{"formula": "divanadium nitride", "sg": "Pnnm, #58", "xc": "BLYP", "remark": "doubtful: it includes the strain energy of another functional's geometry", "formation enthalpy [eV atom⁻¹]": -0.87, "lab value": "V2N (P-31m): formation enthalpy = -264.5 kJ/mol, or -0.9138 eV/atom (298 K)"}
{"formula": "Ba-Sr-Ga-Al compound BaSrGa2Al2", "sg": "P4mm, #99", "xc": "r²SCAN", "formation enthalpy [eV atom⁻¹]": -0.46}
{"formula": "La4SnP (lanthanum tin phosphide)", "sg": "P4/mmm, #123", "xc": "GGA-PBEsol", "formation enthalpy [eV atom⁻¹]": -0.70}
{"formula": "CGe2Pb4Si", "sg": "I-42m", "xc": "PET-MAD-S 1.6 (machine-learned potential)", "formation enthalpy [eV atom⁻¹]": 0.64}
{"formula": "Y-Pd-Sn compound YPd2Sn", "sg": "Fm-3m, #225", "xc": "r2SCAN+rVV10", "formation enthalpy [eV atom⁻¹]": -0.92}
{"formula": "La2AsSe", "sg": "P4/mmm, #123", "xc": "AM05", "formation enthalpy [eV atom⁻¹]": -1.84}
{"formula": "Sn3Ge (tin germanide)", "sg": "Fm-3m, #225", "xc": "SCAN+rVV10", "formation enthalpy [eV atom⁻¹]": 0.25}
{"formula": "AlIn3P2Sb2", "sg": "Pmm2, #25", "xc": "optPBE-vdW", "formation enthalpy [eV atom⁻¹]": -0.18}
{"formula": "ZrTi2O (zirconium titanium oxide)", "sg": "Cmmm, #65", "xc": "RPA@r2SCAN", "formation enthalpy [eV atom⁻¹]": -1.51}
{"formula": "Ti2PtAl3", "sg": "Cmmm", "xc": "PET-OMat-S (machine-learned potential)", "formation enthalpy [eV atom⁻¹]": -0.66}
{"formula": "NiPdGe2Si2", "sg": "R-3m, #166", "xc": "GGA-PBEsol", "formation enthalpy [eV atom⁻¹]": -0.26}
{"formula": "Sr-Au compound Sr2Au", "sg": "Fm-3m, #225", "xc": "HSE06", "remark": "doubtful: it includes the strain energy of another functional's geometry", "formation enthalpy [eV atom⁻¹]": -0.45}
{"formula": "Hf-Nb-W-In compound Hf6Nb2WIn3", "sg": "Cmmm, #65", "xc": "r²SCAN", "formation enthalpy [eV atom⁻¹]": -0.19}
{"formula": "Na2CdSnTe4 (sodium cadmium tin telluride)", "sg": "I-4, #82", "xc": "GGA-PBEsol", "formation enthalpy [eV atom⁻¹]": -0.46}
{"formula": "ScCuSe2", "sg": "P-3m1", "xc": "HSE06", "formation enthalpy [eV atom⁻¹]": -1.29}
{"formula": "HfTi2C3", "sg": "P-3m1", "xc": "PET-MAD-S 1.6 (machine-learned potential)", "formation enthalpy [eV atom⁻¹]": -0.78}
{"formula": "Nb2CdCl6 (niobium cadmium chloride)", "sg": "C2/m, #12", "xc": "LDA", "remark": "doubtful: it includes the strain energy of another functional's geometry", "formation enthalpy [eV atom⁻¹]": -1.26}
{"formula": "MgSc2ZrN4", "sg": "I-42m", "xc": "mBEEF", "formation enthalpy [eV atom⁻¹]": -1.60}
{"formula": "Ge4S2SeTe", "sg": "C2/m, #12", "xc": "GGA-PBEsol", "formation enthalpy [eV atom⁻¹]": -0.20}
{"formula": "Ta2NbTi3C3 (tantalum niobium titanium carbide)", "sg": "P3m1, #156", "xc": "r2SCAN+D3(BJ)-ATM", "formation enthalpy [eV atom⁻¹]": -0.71}
{"formula": "Bi2SrBaO2S3", "sg": "Cm, #8", "xc": "r²SCAN", "formation enthalpy [eV atom⁻¹]": -1.72}
{"formula": "YZnSbO", "sg": "R-3m", "xc": "GGA-PBEsol", "formation enthalpy [eV atom⁻¹]": -1.64}
{"formula": "Bi3O4Br", "sg": "P4/mmm", "xc": "SevenNet-0 (machine-learned potential)", "formation enthalpy [eV atom⁻¹]": -1.27}
{"formula": "SrYSi (strontium yttrium silicide)", "sg": "P4/nmm, #129", "xc": "AM05", "formation enthalpy [eV atom⁻¹]": -0.42}